Computed values

| compound | space group | case | theory | E_strain [meV per atom] | average in-plane normal stress (+ tensile, − compressive) [GPa] |
|---|---|---|---|---|---|
| Rh2RuAl4 | R3m | +2% (0001) biaxial strain | GGA-PBEsol | 10.67 | 5.728 |